First-principles data

An O atom (bonded to 1 In, 1 Ga and 1 Zn; 3.37 Å from the defect) at interstitial H (charge +1; as a hydroxyl; nearest metals In at 2.3 Å, Ga at 2.4 Å, In at 2.5 Å, Ga at 2.6 Å and Ga at 2.9 Å) in glassy InGaZnO4 was studied in LAK on r2SCAN geometries (remark: such values missed their lab check; a learned potential made the glass), where its quadrupole coupling C_Q of ¹⁷O equals -2.97 MHz.